rock-salt ZrC (Fm-3m)
functional: revPBE
isotropic shear modulus: 158 GPa
isotropic Young's modulus: 382 GPa
isotropic Poisson's ratio: 0.205
elastic constant C11: 444 GPa
elastic constant C12: 102 GPa
elastic constant C13: 102 GPa
expt.: shear modulus 172 GPa (single crystal, 298 K, carbon-deficient, C/Zr 0.89-0.94), Young's modulus 400 GPa (298 K), Poisson's ratio 0.2 (face-centred cubic), C11 472 GPa (rock salt, single crystal), C12 98.7 GPa (rock salt, single crystal)

zinc-blende manganous sulfide
functional: DFT (r2SCAN)
remark: with HSE06's ε∞
highest phonon at Γ with LO-TO splitting: 349 cm⁻¹
LO phonon at Γ: 349 cm⁻¹